Simulation summary

r2SCAN predicts that HgPb5 (P-62m) has a formation energy of 0.03 eV/atom.

PBE gives MgMnN2 (Fd-3m) a formation energy of -0.56 eV/atom.

r2SCAN gives Cs3CuI2F3 (P-1) a formation energy of -2.05 eV/atom.

HSE06 gives FeCr3S6 (R3) a formation energy of -0.90 eV/atom.

r2SCAN+rVV10 gives Be11C4N2 (Pm) a formation energy of -0.52 eV/atom.

r2SCAN0 predicts that BeO (P42/mnm) has a formation energy of -3.02 eV/atom. In the lab, BeO (bromellite, P63mc) shows a formation enthalpy of -609.4 kJ/mol, or -3.158 eV/atom (298.15 K).

r2SCAN+D4 gives 3R-MoSeS (R3m) a formation energy of -0.87 eV/atom.

r2SCAN+rVV10 predicts that Th(BH4)4 (I-42m) has a formation energy of -0.25 eV/atom.

PBE gives Au2BeZn2 (P-6m2) a formation energy of -0.12 eV/atom.

PBEsol predicts that NaRh6Ge4 (P-6m2) has a formation energy of -0.52 eV/atom.

r2SCAN+U gives LaAc3Fe4O12 (R32) a formation energy of -2.85 eV/atom.

r2SCAN predicts that Li2WO4 (I-4) has a formation energy of -2.37 eV/atom. Measurements on Li2WO4 (trigonal, R-3) find a formation enthalpy of -1604 kJ/mol.